1. amorphous indium gallium zinc oxide with an atomic ratio of In:Ga:Zn = 1:1:4, O atom (bonded to 1 In, 1 Ga and 1 Zn; 3.03 Å from the defect) at an O vacancy holding two H (charge +2; as one H on metal and a hydroxyl; the missing O was bonded to 1 In, 1 Ga and 2 Zn; nearest metals Ga at 1.9 Å, Zn at 2.0 Å, In at 2.6 Å, Ga at 3.3 Å and Zn at 3.5 Å): r²SCAN (remark: not checked against measurements; a learned potential made the glass; the structure isn't a minimum in HSE06; without the cell's charged background, about 0.2 eV higher per unit of positive charge; with the core hole its sign may differ) initial-state O 1s binding-energy shift (relative to its element's mean in the defect-free film) 0.07 eV, initial-state O 1s binding-energy shift (relative to the same atom without the defect) 0.20 eV
2. amorphous indium gallium zinc oxide with an atomic ratio of In:Ga:Zn = 5:1:6, O atom (bonded to 2 In and 2 Zn; to 2 In and 1 Zn without the defect; 2.79 Å from the defect) at an O vacancy (charge 0; the missing O was bonded to 2 In and 2 Zn; nearest metals In at 1.7 Å, Zn at 1.7 Å, In at 2.4 Å, Zn at 2.7 Å and Zn at 3.1 Å): r²SCAN (remark: not checked against measurements; a learned potential made the glass; with the core hole its sign may differ) initial-state O 1s binding-energy shift (relative to its element's mean in the defect-free film) -0.18 eV, initial-state O 1s binding-energy shift (relative to the same atom without the defect) 0.19 eV
3. amorphous Ga-Zn-O with Ga:Zn = 5:1, O atom (bonded to 3 Ga; 3.81 Å from the defect) at interstitial H (charge -1; as a hydroxyl; nearest metals Ga at 2.4 Å, Ga at 2.5 Å, Ga at 2.5 Å, Ga at 2.6 Å and Zn at 2.6 Å): r²SCAN (remark: not checked against measurements; a learned potential made the glass; metals trap two of the electrons; includes a lasting rearrangement of the glass; without the cell's charged background, about 0.2 eV higher per unit of positive charge; with the core hole its sign may differ) initial-state O 1s binding-energy shift (relative to its element's mean in the defect-free film) 0.05 eV, initial-state O 1s binding-energy shift (relative to the same atom without the defect) 0.12 eV
4. amorphous indium gallium zinc oxide with an atomic ratio of In:Ga:Zn = 3:1:2, O atom (bonded to 3 In and 1 Zn; 3.41 Å from the defect) at two interstitial H from a split H2 (charge 0; as one H on metal and a hydroxyl; the metals nearest to either H are Zn at 1.6 Å, Zn at 1.9 Å, Ga at 2.3 Å, Zn at 2.5 Å and In at 2.7 Å): r²SCAN (remark: not checked against measurements; a learned potential made the glass; includes a lasting rearrangement of the glass; with the core hole its sign may differ) initial-state O 1s binding-energy shift (relative to its element's mean in the defect-free film) -0.23 eV, initial-state O 1s binding-energy shift (relative to the same atom without the defect) 0.14 eV
5. amorphous In-Ga-Zn oxide (In:Ga:Zn = 1:3:6), O atom (bonded to 1 In and 3 Zn; 3.47 Å from the defect) at an O vacancy (charge 0; the missing O was bonded to 1 Ga and 3 Zn; nearest metals Zn at 1.5 Å, Ga at 1.6 Å, Zn at 2.0 Å, Zn at 2.7 Å and Zn at 3.5 Å): r²SCAN (remark: not checked against measurements; a learned potential made the glass; with the core hole its sign may differ) initial-state O 1s binding-energy shift (relative to its element's mean in the defect-free film) -0.06 eV, initial-state O 1s binding-energy shift (relative to the same atom without the defect) -0.05 eV
6. amorphous In-Ga-O with In:Ga = 1:5, O atom (of a hydroxyl; neighbours Ga at 1.96 Å (which has 5 O), In at 2.13 Å (6 O); H at 0.989 Å; 0.99 Å from the defect) at interstitial H (charge +1; as a hydroxyl; nearest metals Ga at 2.5 Å, Ga at 2.6 Å, In at 2.7 Å, Ga at 3.2 Å and Ga at 3.4 Å): r²SCAN (remark: not checked against measurements; a learned potential made the glass; includes a lasting rearrangement of the glass; without the cell's charged background, about 0.2 eV higher per unit of positive charge; with the core hole its sign may differ) initial-state O 1s binding-energy shift (relative to its element's mean in the defect-free film) -0.03 eV, initial-state O 1s binding-energy shift (relative to the same atom without the defect) 0.25 eV
7. amorphous In-Ga-O with In:Ga = 3:1, O atom (bonded to 3 In and 1 Ga; 2.36 Å from the defect) at interstitial H (charge -1; as H on metal; nearest metals In at 1.8 Å, In at 1.9 Å, Ga at 2.8 Å, In at 3.1 Å and In at 3.4 Å): r²SCAN (remark: not checked against measurements; a learned potential made the glass; usually not the lowest form at this charge; without the cell's charged background, about 0.2 eV higher per unit of positive charge; with the core hole its sign may differ) initial-state O 1s binding-energy shift (relative to its element's mean in the defect-free film) 0.34 eV, initial-state O 1s binding-energy shift (relative to the same atom without the defect) -0.23 eV
8. amorphous Ga-Zn oxide (Ga:Zn = 1:1), O atom (bonded to 2 Ga and 1 Zn; 2.76 Å from the defect) at an O vacancy holding one H (charge -1; as H on metal; the missing O was bonded to 1 Ga and 3 Zn; nearest metals Zn at 1.7 Å, Ga at 1.7 Å, Zn at 1.8 Å, Zn at 2.1 Å and Zn at 3.7 Å): r²SCAN (remark: not checked against measurements; a learned potential made the glass; it may ionize in a larger cell; metals trap two of the electrons; without the cell's charged background, about 0.2 eV higher per unit of positive charge; with the core hole its sign may differ) initial-state O 1s binding-energy shift (relative to its element's mean in the defect-free film) 0.05 eV, initial-state O 1s binding-energy shift (relative to the same atom without the defect) -0.13 eV
9. amorphous indium gallium zinc oxide with an atomic ratio of In:Ga:Zn = 4:1:1, O atom (bonded to 2 In and 1 Ga; 3.72 Å from the defect) at an O vacancy holding two H (charge +2; as one H on metal and a hydroxyl; the missing O was bonded to 3 In; nearest metals In at 2.1 Å, In at 2.1 Å, In at 2.2 Å, In at 3.0 Å and In at 3.5 Å): r²SCAN (remark: not checked against measurements; a learned potential made the glass; the structure isn't a minimum in HSE06; without the cell's charged background, about 0.2 eV higher per unit of positive charge; with the core hole its sign may differ) initial-state O 1s binding-energy shift (relative to its element's mean in the defect-free film) 0.14 eV, initial-state O 1s binding-energy shift (relative to the same atom without the defect) 0.22 eV
10. amorphous In-Zn oxide (In:Zn = 1:2), O atom (neighbours Zn at 1.94 Å (which has 5 O), Zn at 1.97 Å (4 O), Zn at 1.97 Å (5 O), Zn at 2.02 Å (4 O); 2.39 Å from the defect) at interstitial H (charge -1; as H on metal; nearest metals Zn at 1.7 Å, Zn at 1.7 Å, Zn at 2.6 Å, Zn at 2.7 Å and Zn at 2.9 Å): r²SCAN (remark: not checked against measurements; a learned potential made the glass; usually not the lowest form at this charge; includes a lasting rearrangement of the glass; without the cell's charged background, about 0.2 eV higher per unit of positive charge; with the core hole its sign may differ) initial-state O 1s binding-energy shift (relative to its element's mean in the defect-free film) -0.59 eV, initial-state O 1s binding-energy shift (relative to the same atom without the defect) -0.57 eV
11. amorphous indium gallium zinc oxide with an atomic ratio of In:Ga:Zn = 1:3:2, O atom (bonded to 2 Ga and 2 Zn; 3.58 Å from the defect) at an O vacancy (charge 0; the missing O was bonded to 1 In, 2 Ga and 1 Zn; nearest metals In at 1.6 Å, Ga at 2.0 Å, Zn at 2.1 Å, Ga at 2.2 Å and Zn at 3.6 Å): r²SCAN (remark: not checked against measurements; a learned potential made the glass; with the core hole its sign may differ) initial-state O 1s binding-energy shift (relative to its element's mean in the defect-free film) 0.17 eV, initial-state O 1s binding-energy shift (relative to the same atom without the defect) -0.24 eV
12. amorphous indium gallium zinc oxide with an atomic ratio of In:Ga:Zn = 2:1:2, O atom (bonded to 3 In; 3.17 Å from the defect) at an O vacancy holding two H (charge +2; as one H on metal and a hydroxyl; the missing O was bonded to 1 In, 1 Ga and 1 Zn; nearest metals Ga at 1.7 Å, In at 2.3 Å, Zn at 2.4 Å, In at 3.3 Å and Zn at 3.4 Å): r²SCAN (remark: not checked against measurements; a learned potential made the glass; without the cell's charged background, about 0.2 eV higher per unit of positive charge; with the core hole its sign may differ) initial-state O 1s binding-energy shift (relative to its element's mean in the defect-free film) 0.39 eV, initial-state O 1s binding-energy shift (relative to the same atom without the defect) 0.72 eV
13. amorphous Ga-Zn-O with Ga:Zn = 2:1, O atom (bonded to 2 Ga and 1 Zn; 2.87 Å from the defect) at interstitial H (charge -1; as a hydroxyl; nearest metals Zn at 2.3 Å, Ga at 2.4 Å, Ga at 2.5 Å, Ga at 2.7 Å and Ga at 2.8 Å): r²SCAN (remark: not checked against measurements; a learned potential made the glass; metals trap two of the electrons; includes a lasting rearrangement of the glass; without the cell's charged background, about 0.2 eV higher per unit of positive charge; with the core hole its sign may differ) initial-state O 1s binding-energy shift (relative to its element's mean in the defect-free film) 0.02 eV, initial-state O 1s binding-energy shift (relative to the same atom without the defect) 0.23 eV
14. amorphous In-Ga-Zn oxide (In:Ga:Zn = 1:2:1), O atom (bonded to 1 In, 1 Ga and 1 Zn; 3.84 Å from the defect) at interstitial H (charge +1; as a hydroxyl; nearest metals Ga at 2.4 Å, Ga at 2.5 Å, In at 2.6 Å, Ga at 2.7 Å and In at 3.0 Å): r²SCAN (remark: not checked against measurements; a learned potential made the glass; without the cell's charged background, about 0.2 eV higher per unit of positive charge; with the core hole its sign may differ) initial-state O 1s binding-energy shift (relative to its element's mean in the defect-free film) -0.03 eV, initial-state O 1s binding-energy shift (relative to the same atom without the defect) -0.01 eV
15. amorphous In-Zn-O with In:Zn = 2:1, O atom (bonded to 1 In and 2 Zn; 3.24 Å from the defect) at an O vacancy with one H 4.4 Å away (charge -1; as H on metal; the missing O was bonded to 2 In and 2 Zn; the metals nearest to the vacant site are In at 1.8 Å, In at 2.0 Å, Zn at 2.2 Å, Zn at 3.2 Å and In at 3.5 Å): r²SCAN (remark: not checked against measurements; a learned potential made the glass; the structure isn't a minimum in HSE06; it may ionize in a larger cell; metals trap two of the electrons, and in HSE06 such forms are almost never as stable as charge +1; without the cell's charged background, about 0.2 eV higher per unit of positive charge; with the core hole its sign may differ) initial-state O 1s binding-energy shift (relative to its element's mean in the defect-free film) -0.09 eV, initial-state O 1s binding-energy shift (relative to the same atom without the defect) 0.06 eV
16. amorphous indium gallium zinc oxide with an atomic ratio of In:Ga:Zn = 2:1:1, O atom (bonded to 2 In and 2 Zn; 3.29 Å from the defect) at an O vacancy with one H 2.6 Å away (charge -1; as H on metal; the missing O was bonded to 2 In and 2 Zn; the metals nearest to the vacant site are Zn at 1.6 Å, In at 1.9 Å, In at 2.1 Å, Zn at 2.5 Å and Zn at 3.5 Å): r²SCAN (remark: not checked against measurements; a learned potential made the glass; metals trap two of the electrons, and in HSE06 such forms are almost never as stable as charge +1; without the cell's charged background, about 0.2 eV higher per unit of positive charge; with the core hole its sign may differ) initial-state O 1s binding-energy shift (relative to its element's mean in the defect-free film) 0.15 eV, initial-state O 1s binding-energy shift (relative to the same atom without the defect) 0.06 eV